Computed values

compound & space group & method & formation enthalpy [eV atom⁻¹] \\
\hline
TlLuSe$_2$ & R$\bar{3}$m, No. 166 & r²SCAN & -1.55 \\
YbPd$_2$Ge$_2$ & I4/mmm, No. 139 & r²SCAN & -0.76 \\
NaAsTe$_2$ & Cc, No. 9 & r²SCAN+rVV10 & -0.42 \\
LiRhSe$_2$ & P$\bar{3}$m1, No. 164 & r²SCAN & -0.87 \\